[r2SCAN] BaInAs in P3m1: ρ = 5.474 g/cm³, average nearest-neighbour interatomic distance = 2.990 angstrom, unit-cell edge length a = 4.487 angstrom, lattice constant c = 5.690 angstrom, mean distance between the arsenic site and the 3 closest atoms = 2.858 angstrom
[HSE06] KBr2 in C2/m, under biaxial strain of +3% in the (100) plane (remark: without LO-TO splitting): maximum zone-center phonon frequency (no LO-TO splitting) = 200 cm-1
[PBEsol] CdHg3Te4 in P-4m2: heat of formation = -0.20 eV per atom
[optB86b-vdW] Au5InSb in P4/mmm: calculated band-gap energy = 0.00 eV
[rev-vdW-DF2] RhCoP in F-43m: heat of formation = -0.61 eV per atom
[SevenNet-l3i5 (machine-learned potential)] LaAgGa2Al in Imm2: polycrystalline shear modulus in the Voigt-Reuss-Hill approximation = 17.70 GPa, Young's modulus E in the Hill approximation = 49.13 GPa, VRH Poisson's ratio = 0.388, longitudinal wave velocity of the polycrystalline aggregate = 3.871 km/s, transverse elastic wave velocity in the polycrystal = 1.657 km/s, elastic Debye temperature θD = 201.2 K
[r2SCAN+D3(BJ)] Pt2Se3Te in P3m1: average volume per atom = 21.7 Å³ per atom
[PBEsol] TiNbC in R3m (remark: without LO-TO splitting): maximum zone-center phonon frequency (no LO-TO splitting) = 671 cm-1
[PET-OMAD-S (machine-learned potential)] Ag5Sn in P-62m: bulk elastic modulus = 103 GPa
[HSE06] Zr4ZnGa in I422: near-Fermi-level density of states (DOS, window half-width ≈ 0.2 eV) = 0.601 states/eV per atom
[r2SCAN+D3(BJ)] Cs2NaGaH6 in Fm-3m, on the lattice of Cs2NaInH6: calculated Eg^dir = 1.848 eV
[PBEsol] CrIr5 in Cmmm: net magnetization = 0.13 μ_B/atom